Calculated properties

hydroxylated monoclinic HfO₂ (1̄11) facet with 2.3 terminal OH and 2.3 μ-OH groups per nm², N atom (bonded to 2 C and Hf; accepting an H bond from O; one of 2 alike) of intact adsorbed HfCp(NMe2)3, surface coverage 0.76 nm⁻²
functional: PBEsol ΔSCF on r²SCAN+rVV10 geometries
remark: not checked against measurements
core-level shift of N 1s, referenced to N bonded to 2 C and Hf in isolated HfCp(NMe2)3, mean of 3 such atoms: 0.21 eV